Calculated properties

* Hf4S2Se3Te3 (P3m1, No. 156): PBE+D3(BJ) (remark: doubtful) electronic density of states near the Fermi level (within about 0.4 eV) 0.204 states/eV per atom
* ordered Ge0.375Si0.625 (Cm, No. 8), pressure: 6 GPa: DFT (PBE) calculated minimum vertical band gap 0.553 eV
* CdHgZnSe3 (P3m1): DFT (PBEsol) enthalpy of formation -0.46 eV per atom
* KLaTi2O6 (P4/mmm): HSE06 hybrid DFT calculated minimum vertical band gap 3.564 eV